Pb2Cd2SSe3 [No. 156]
functional: GGA-PBEsol
orientationally averaged effective hole mass (harmonic average): 0.647 m_0

AlGa3AsSb3 [No. 25], +1.2% (100) biaxial strain
functional: HSE06
theoretical minimum direct band gap: 0.728 eV
strain energy Es: 3.301 meV/atom
mean in-plane normal stress in the tension-positive convention: 1.484 GPa

Zn2Ag4CaSr5 [No. 12], pressurized to 4 GPa
functional: r²SCAN
unit-cell parameter a: 10.55 angstrom
length of lattice vector b: 7.388 angstrom
unit-cell parameter c: 8.406 angstrom
density ρ: 5.555 g/cm³
average nearest-neighbor distance: 3.168 angstrom
shortest Zn–neighbor distance in the first coordination shell: 3.219 angstrom

Mg2CdTe3 [No. 44]
functional: optB88-vdW+U
theoretical bandgap energy: 1.79 eV

K2TeO4 [No. 139]
functional: SCAN+rVV10
effective mass of electrons: 0.65 m_0

Mg3Zn2O5 [I4/mmm], +1.8% shear strain between [001] and [100]
functional: TASK
theoretical bandgap energy: 3.83 eV

YSc3InN5 [Imm2]
functional: r²SCAN
orientationally averaged effective hole mass (harmonic average): 0.462 m_0

GaPd3Ca2 [No. 166]
functional: SevenNet-0 (machine-learned potential)
lowest zone-centre optic mode frequency (negative when imaginary): 69.64 1/cm